Computed values

With DFT-r2SCAN, we obtain for vacancy-mediated sodium diffusion in MoN (molybdenum nitride) (space group No. 62) (on Mo's site, paired with a vacancy of Mo, axes b < c < a) (remark: a structure wasn't relaxed in its final electronic state) a Q$_B$(Na, TS) from Bader charge analysis of 0.81 e, a magnetic moment of Na at the transition state of 0.01 Bohr magnetons, a defect relaxation volume in the saddle-point configuration of 0.6 Å³, a shortest Na–N separation in the transition-state geometry of 2.19 Å and a shortest Na–Mo separation in the transition-state geometry of 2.75 Å.